Simulation summary

trigonal TiSiC2 (space group P3m1), biaxially strained by +1.2% in the (0001) plane; LDA; hole effective mass (harmonic mean over directions): 0.360 m_0; E(ε) − E(0): 3.000 meV/atom; average in-plane normal stress (+ tensile, − compressive): 3.554 GPa
orthorhombic W2MoN3 (space group Amm2), biaxially strained by +2% in the (001) plane; r²SCAN; a-axis lattice constant: 2.935 Å; length of lattice vector b: 2.919 Å; c-axis length: 14.68 Å; density ρ: 13.35 g/cm^3; average nearest-neighbor distance: 2.195 Å; d_min(Mo–first shell): 2.229 Å
monoclinic H2PbRu2As2O10 (space group C2/m); GGA-PBE (remark: not the ground state); net magnetic moment μ: 0.12 μ_B/atom
monoclinic CaCdCl4 (space group C2/m); LDA (remark: doubtful); hole effective mass (harmonic mean over directions): 1.450 m_0